1. Si(111), with one H on each top Si atom, etch step (*Si)SiI3 + HCl(g) → *SiH + SiI3Cl(g) (HCl breaking the last Si-Si back bond), 1.15 nm² cell: RPBE//r²SCAN+rVV10 (remark: not checked against measurements) reactant adsorption energy (negative if bound) 0.05 eV, reaction energy from separated reactants to separated products -1.16 eV, energy of the adsorbed products relative to the separated reactants -0.98 eV, desorption energy of the gas-phase product -0.18 eV
2. H/Si(001)-(2×1), reaction SiHCl3(g) + H* → SiHCl2* + HCl(g) (exchange with a surface group; the two bonds swap partners) at a surface Ge atom next to Ge, periodic surface cell, 2.36 nm²: HSE06-D3(BJ)//r²SCAN+rVV10 (remark: not checked against measurements) adsorption energy before reaction (negative if bound) -0.46 eV, reaction energy from separated reactants to separated products 0.22 eV, reaction energy ΔE, separated reactants → adsorbed products (before desorption) 0.04 eV, product desorption energy 0.19 eV
3. SiO2(101) surface (α-cristobalite) bearing 4.9 OH/nm² as single silanols, reaction O-SiH3* + NH3 → O-SiH2(NH2)* + H2 (co-reactant's ligand exchange; following O-H* + SiH3(NiPr2) → O-SiH3* + HNiPr2; the grafted Si is bonded to one O of the surface), periodic surface cell, 1.63 nm²: HSE06-D3(BJ)//r²SCAN+rVV10 (remark: not checked against measurements) adsorption energy before reaction (negative if bound) -0.71 eV, reaction energy from separated reactants to separated products -0.83 eV, reaction energy ΔE, separated reactants → adsorbed products (before desorption) -0.92 eV, product desorption energy 0.08 eV
4. (0001) face of β-Si3N4 bearing 6.0 NH2 and 6.0 NH per 100 Å², reaction N-SiH2I* + NH2 → N-SiH2(NH2)* + I (ligand's substitution by a radical; following N-H* + SiH2I2 → N-SiH2I* + HI; the grafted Si is bonded to one NH of the surface), slab area 1.50 nm² per cell: HSE06-D3(BJ)//r²SCAN+rVV10 with a ωB97M-V cluster correction (remark: not checked against measurements) reactant adsorption energy (negative if bound) -0.12 eV, reaction energy from separated reactants to separated products -1.10 eV